- monoclinic HfO2 (space group P21/c), vacancy of Hf, charge +1, spin 1/2, about C1 symmetry, nucleus: Hf with 7 O at 2.02 to 2.24 Å, 4.22 Å from the atom with the most spin: PBEsol on HSE06 geometries (remark: a lower, rearranged state exists; the state is in doubt; the isotropic part lacks core polarization) isotropic hyperfine coupling constant of ¹⁷⁷Hf 26.7 MHz, ¹⁷⁷Hf anisotropic hyperfine parameter b (A∥ = a + 2b) 5.56 MHz